| Formula | Case | Method | Remark | Transition-state energy relative to that on the clean surface, both referenced to the gas phase [eV] |
|---|---|---|---|---|
| reaction Ir(CH2CHCHCH2)(Cp)* + O* → Ir(CH2CHCCH2)(Cp)* + OH* on Ir(211) precovered with 7.7 O per nm² | 1.82 nm² cell | RPBE//rev-vdW-DF2 | the clean surface's cell may differ in width | 3.39 |
| reaction (CH3)2NNH2* → N(CH3)2* + NH2* on Ru(0001) precovered with 0.6 cymene per nm² | 1.59 nm² cell, cymene: p-cymene | RPBE//rev-vdW-DF2 | the clean surface's cell may differ in width | 0.24 |
| reaction RhCp(CO)2* → Rh(CO)2* + (Cp)* on Rh(211) precovered with 11.2 H per nm² | 1.78 nm² cell | rev-vdW-DF2 | this method missed its lab check on clean surfaces' barriers; only an estimate, as no saddle converged; the clean surface's value is doubtful | 1.47 |
| surface reaction HCOOH_ads → HCOO_ads + H_ads on Mo(110) with 1.7 × 10¹⁴ cm⁻² of preadsorbed (CH3)3CN | 1.75 nm² cell | rev-vdW-DF2 | this method missed its lab check on clean surfaces' barriers; the clean surface's cell may differ in width; further bonds break past the saddle | -0.20 |